First-principles data

| Crystal | Space group | Case | Functional | Result |
|---|---|---|---|---|
| NaYIn2Br6 | P2_1/c, #14 | - | GGA-PBE | formation enthalpy -1.37 eV/atom |
| RbSiN2H | Cmce | (010) surface | r2SCAN+rVV10 | IP 1.75 eV |
| Li5AlSe4 | P2_1/m, #11 | - | r²SCAN | formation enthalpy -1.36 eV/atom |
| (10-11) WTeO6 surface | R-3, #148 | - | HSE06, with the vacuum from r2SCAN+rVV10 | ionization energy (HSE06) 8.09 eV; E_vac − E_CBM (HSE06, most stable face) 4.64 eV |
| SmPd4In3 | Im-3m, #229 | - | r²SCAN | formation enthalpy -0.62 eV/atom |
| (10-11) BaIr2 surface | P6/mmm, #191 | - | GGA-PBE | workfunction 3.52 eV |
| Cu2ZrCl6 | C2, #5 | - | HSE06 | calculated bandgap 3.11 eV |
| Hf5NiSb2 | I4/mcm, #140 | - | r²SCAN | ρ 12.24 g/cm3; signed distance to the hull of all other phases (positive above) 54 meV atom⁻¹; E_coh 5.70 eV/atom; electronic DOS g(EF) 0.79 per eV per atom |